{"compound": "V_O defect in the interface region of SiO2 on GaN(1-100)", "system": "d = 3.5 Å from interface 2 into a-SiO2, local coordination 2 × Si", "method": "TASK", "remark": "one site in one model; the same calculation in HSE06 missed its lab check", "defect transition level (+2/0) above EV of GaN [eV]": 1.47}
{"compound": "Ga vacancy near the interface of Al2O3 on GaN(0001)", "system": "0.8 Å deep in GaN from interface 1, the Ga-polar (0001) face of GaN in contact with Al2O3, coordinated by 3 N and 1 O", "method": "TASK", "remark": "one site in one model; a metastable level in HSE06; the defect moves or rebonds away from this site; includes a wider rearrangement of the stack; not converged with the cell's size; a broken-symmetry spin state; the same calculation in HSE06 missed its lab check", "defect transition level (+1/0) above EV of GaN [eV]": 1.49}
{"compound": "an N vacancy near the interface of Si3N4 on the polar faces of GaN", "system": "6.0 Å into the GaN from interface 2, the N face, (000-1), of GaN against Si3N4, at a site bonded to 4 Ga", "method": "HSE", "remark": "one site in one model; a metastable level; this method missed its lab check", "defect transition level (+3/+2) above EV of GaN [eV]": 0.34, "(+3/+2) charge transition level below the CBM of GaN [eV]": 2.87, "E(+3/+2) − EV, with EV of amorphous Si3N4 [eV]": 0.10, "trap depth below the conduction band of amorphous Si3N4, +3/+2 transition [eV]": 4.34, "defect transition level (+2/+1) above EV of GaN [eV]": 0.30, "(+2/+1) charge transition level below the CBM of GaN [eV]": 2.91}